Calculated properties

Q: What does PBEsol ΔSCF on r2SCAN+rVV10 geometries give for a Ru atom (bonded to 8 C, and to 3 Ru of the surface) of intact adsorbed RuCp2 on clean (0001) surface of ruthenium (adsorbed at a surface density of 0.99 × 10¹⁴ per cm²) (remark: its lab check passed, but had no case like this; partly dissociated, with a bond stretched by over 18%; at best metastable, as a reacted form is lower; less sure for a transition metal in a compound)?
A: The binding energy of the Ru 3d5/2 photoemission line (zero at the Fermi level, calibrated using one measured line) is 279.93 eV and the ruthenium 3d5/2 core-electron binding energy shift (ΔCEBE) from the same level in the substrate is -0.06 eV.